| Compound | Space group | Theory | Result |
|---|---|---|---|
| SrSn3Ti4O12 | Amm2 | DFT (PBEsol) | atomic volume 13.0 A^3/atom |
| Mo3PtB4 | Pmmm | SG4 | DOS near E_F (about ±0.2 eV) 0.469 states/eV per atom |